Computed values

compound	system	functional	remark	ΔV_vac relative to the unmodified surface, referenced to the bulk-like potential in the slab interior [eV]
initially bare Si(100), with buckled dimers (p(2×2)), after adsorbing 0.8 HBr per nm²	1.18 nm² cell	rev-vdW-DF2//r²SCAN+rVV10	r2SCAN+rVV10 missed its lab check on level shifts	0.08
β-phase Si3N4(0001) with 6.0 nm⁻² OH and 6.0 nm⁻² NH, with 2.0 nm⁻² OH exchanged for F	1.50 nm² cell	RPBE//r²SCAN+rVV10	the starting surface has a lower form	-0.13
rearranged amorphous SiO2 surface with free OH at an adsorbed HF coverage of 2.8 nm⁻²	1.45 nm² cell	r²SCAN+rVV10	a rebuilt layer, which a real surface needn't reach; one patch of a glass that a learned potential made	0.31
OH-bearing a-Al2O3 + 0.9 HCl(ads)/nm² in a rearranged geometry	1.11 nm² cell	HSE06//r²SCAN+rVV10	a rebuilt layer, which a real surface needn't reach; one patch of a glass that a learned potential made	0.96
hydroxylated monoclinic-phase HfO2(-111) with 2.3 terminal OH/nm² and 2.3 bridging OH/nm², after adsorbing 4.6 HF/nm²	1.31 nm² cell	HSE06//r²SCAN+rVV10	a rebuilt layer, which a real surface needn't reach	-0.47